Simulation summary

HSE06 ΔSCF on r²SCAN+rVV10 geometries run on bare anatase TiO2(101), surface Ti atom (bonded to 5 O, and to N of the adsorbate; 0.7 Å below the adsorbate-free surface's top heavy atom) beside intact adsorbed NH3, coverage 0.86 per nm² (remark: its calibration, in a metal, may not carry over; less sure for a transition metal in a compound) finished: Ti 2p3/2 binding energy (referenced to the vacuum level of the adsorbate-free surface, calibrated to one measured line) = 463.69 eV
r²SCAN ΔSCF on r²SCAN+rVV10 geometries run on bare TiN(111), ending in Ti, surface Ti atom (bonded to 3 N, and to 2 O of the adsorbate; 0.1 Å above the adsorbate-free surface's top heavy atom) beside reacted RuO4 (split into Ru (on Ti) and 4 × O (on Ti)), coverage 1.08 × 10¹⁴ cm⁻² (remark: its lab check passed, but had no case like this; its calibration, in a metal, may not carry over; other products may be lower) finished: E_B(Ti 2p3/2) (E_F = 0, calibrated to one experimental line) = 454.86 eV